Computed values

Q: What does r2SCAN+rVV10 give for a 2D form of W2SnS5Te (Cm) (thickness 1 layer) (remark: doubtful)?
A: The CBM depth below vacuum is 5.44 eV.

Task: estimate the HISS result for Lu2Zr2O7(110) surface (C2/m) (10.9-Å-thick slab).
Answer: CBM depth below vacuum 2.42 eV

Q: What does DFT-LDA give for RbNa2Bi(100) surface (Pmmn) (10.9-Å-thick slab)?
A: The CBM depth below vacuum is 3.18 eV.

Q: What does r2SCAN meta-GGA give for the (010) surface of Cd3ZnSe3Te (Cm) (10.7 Å film)?
A: The CBM depth below vacuum is 4.01 eV.

Q: What does vdW-DF-C09 give for Cs2CaClI3(010) surface (Immm) (15.1-Å-thick slab)?
A: The CBM depth below vacuum is 1.43 eV.

Q: What does DFT (PBEsol) give for the (100) surface of K2CaSn2S4 (C2/m) (19.5 Å film)?
A: The CBM depth below vacuum is 2.98 eV.

Q: What does HSE06 hybrid DFT give for PbCd2STe2(11-20) surface (P3m1) (11.7-Å-thick slab)?
A: The CBM depth below vacuum is 3.21 eV.

Q: What does r2SCAN meta-GGA give for a Sb_Se center (site 1 of 6) in a sheet of WMo4S4Se6 (1-in-12 replacement) (remark: doubtful)?
A: The CBM depth below vacuum is 5.59 eV.

Task: estimate the optB88-vdW result for Al4CO4(110) surface (Cmc2_1) (9.6-Å-thick slab).
Answer: CBM depth below vacuum 4.15 eV

Q: What does r2SCAN meta-GGA give for Hg2ZnO3(100) surface (Cmc2_1) (5.3-Å-thick slab)?
A: The CBM depth below vacuum is 3.65 eV.

Task: estimate the DFT (PBEsol) result for Y2ScAlO6(010) surface (P2_1/c) (11.1-Å-thick slab).
Answer: CBM depth below vacuum 2.49 eV

Task: estimate the vdW-DF3-opt1 result for a 2D form of ordered Hf0.75Ti0.25Se2 (R-3m) (thickness 1 layer).
Answer: CBM depth below vacuum 5.39 eV